First-principles data

Formula; Space group; Case; Method; Remark; Result; experimental value
Pd4GePb; P-6m2; -; PBEsol; -; density of states within about 0.2 eV of the Fermi level 0.517 states/eV per atom; -
Hf2WMo3N6; P3m1; -; MACE-MPA-0 (machine-learned potential); -; volume 11 Å³/atom; -
L12 TiPd3; -; -; r2SCAN; doubtful; density of states within about 0.2 eV of the Fermi level 0.324 states/eV per atom; -
Cs2FeGaS4; C2; +3% biaxial (001) strain at constant perpendicular cell length; LDA; -; "largest spin moment on one atom 3.326 μB; energy relative to the unstrained cell 5.806 meV/atom; mean in-plane stress, positive in tension 1.133 GPa"; -
In2Sb2Se3Te3; Imm2; -3% [001] uniaxial strain, lateral dimensions fixed; PBEsol; -; "energy relative to the unstrained cell 6.416 meV/atom; uniaxial stress, positive in tension -2.603 GPa"; -
CoRuNi; P3m1; -; revPBE; doubtful: it includes the strain energy of another functional's geometry; formation energy 0.2 eV/atom; -
BaSc2HfO6; R32; -; MACE-MPA-0+D3(BJ) (machine-learned potential); -; volume 13 Å³/atom; -
PbAl2ZrO6; P4/mmm; -; SCAN; doubtful; hole mass (harmonic mean over directions) 0.476 m_e; -
CaCu5-type SrCu5; -; (0001) biaxial strain, ε = -3%; LDA (VWN); -; density of states within about 0.2 eV of the Fermi level 0.461 states/eV per atom; -
TiO2; P4_2/nmc; cell parameters taken from HfO2; PBEsol; doubtful; hole mass (harmonic mean over directions) 1.342 m_e; unstrained TiO2 (anatase, I41/amd): hole mass = 0.8 m_e
CuPt-ordered GaAlAs2; R3m; -; PBEsol; -; calculated band gap 0.6 eV; -
GeSi7; R3m; +1.6% biaxial strain in the (0001) plane; PET-OMat-S (machine-learned potential); -; "energy relative to the unstrained cell 6.571 meV/atom; mean in-plane stress, positive in tension 3.072 GPa"; -
Ag4ClI3; P3m1; ε_[11-20] = +1%, uniaxial; PBE+D3(BJ); -; "lattice constant a 4.390 Å; lattice constant c 13.97 Å; density 5.987 g/cm³; mean distance to the nearest neighbour 2.781 Å; shortest distance from Cl to its first shell of neighbours 2.630 Å; longest distance from Cl to its first shell of neighbours 2.703 Å"; -
Ge3SiO8; C2; ε_[100] = +2%, uniaxial; PET-OMat-S (machine-learned potential); -; volume 16 Å³/atom; -
In2Ga2SSe3; P3m1; (0001) biaxial strain, ε = +2%; r²SCAN+D3(BJ); -; electron effective mass 0.14 m_e; -
Y3Sc2InP6; P3m1; -; PET-OMAD-S (machine-learned potential); -; "elastic constant C44 41.33 GPa; Poisson's ratio (Hill average) 0.287; longitudinal speed of sound in a polycrystal 5.774 km/s; transverse speed of sound in a polycrystal 3.155 km/s; elastic Debye temperature 382.8 K"; -
NbMoCo6; P-6m2; -; PBEsol; -; density of states within about 0.2 eV of the Fermi level 0.999 states/eV per atom; -
Y3GaN4; Cmmm; -; PBEsol; -; elastic Debye temperature 538.6 K; -
PbSi3C4; P3m1; -; PBEsol+SOC; doubtful: it includes the strain energy of another functional's geometry; formation energy 0.4 eV/atom; -
LaTaO4; P-4m2; -; PBE; doubtful; electron effective mass 0.87 m_e; -
Ti6NiZn; Pm-3; -; LAK; -; density of states within about 0.2 eV of the Fermi level 1.121 states/eV per atom; -
BaCuSnO4; I4mm; at a pressure of 5 GPa; PBE+D3(BJ); -; calculated band gap 0.0 eV; -
RhCo; R-3m; (0001) biaxial strain, ε = +1.5%; CHGNet 0.3.0 (machine-learned potential); -; volume 13 Å³/atom; -
pyrochlore Hg2Nb2O7; -; (001) biaxial strain, ε = +1%; MACE-MPA-0 (machine-learned potential); -; "energy relative to the unstrained cell 1.695 meV/atom; mean in-plane stress, positive in tension 1.943 GPa"; -
InVAs2I2; Cm; -; PBE+D3(BJ); doubtful; "density of states within about 0.2 eV of the Fermi level 0.315 states/eV per atom; spin polarisation near the Fermi level 12.34 %"; -
Ni3Ag3In2; R3m; at a pressure of 3 GPa; r2SCAN; -; volume 15 Å³/atom; -
Al4P3As; Amm2; -; r2SCAN; -; "lowest optical phonon at the zone centre (negative if imaginary) 92.90 cm⁻¹; mean electronic relative permittivity 7.534; long-wavelength refractive index (mean over directions) 2.745"; -
Ba2Zr2Ge3O12; R-3; cell parameters taken from Ba2Zr2Ti3O12; PBEsol; -; calculated band gap 3.1 eV; -
double perovskite Cs2CuBiCl6; Fm-3m; -; HSE06; -; calculated band gap 2.1 eV; -
AuCuPdSn; P3m1; -; PBEsol; -; calculated band gap 0.0 eV; -
Eu2Rh3Ag7; P2/m; -; PBE+U; -; magnetic moment 1.2 μB/atom; -
Sr2SnTiO6; P4mm; -; SevenNet-l3i5 (machine-learned potential); -; volume 13 Å³/atom; -